Simulation summary

According to B2GP-PLYP-D3(BJ)//ωB97X-D3(BJ), the gas-phase electron-impact dissociative ionization MoCl2(NH2) + e⁻ → NH2⁺ + MoCl2 + 2e⁻ (remark: not checked against measurements) has a thermochemical threshold energy at 0 K of 14.79 eV.